HSE06 ΔSCF on r²SCAN+rVV10 geometries run on bare hexagonal La₂O₃(0001) surface, F atom (in C4F3; bonded to C; F-C 1.36 Å; one of 2 alike) of reacted hexafluorobutadiene (split into 3 × F (on La) and C4F3 (on La and O)), at a coverage of 0.83/nm² (remark: its lab check passed, but had no case like this; other products may be lower; a little less sure, as it converged slowly) finished: F 1s binding energy (referenced to the vacuum level of the adsorbate-free surface, calibrated to one measured line) = 691.50 eV
r²SCAN ΔSCF on r²SCAN+rVV10 geometries run on hydroxylated monoclinic HfO2(-111), with 2.3 terminal OH and 2.3 bridging OH per nm², F atom (bonded to C, and to Hf of the surface) of intact adsorbed CH2F2, coverage 0.76 per nm² (remark: its lab check passed, but had no case like this) finished: F 1s binding energy (referenced to the vacuum level of the adsorbate-free surface, calibrated to one measured line) = 693.00 eV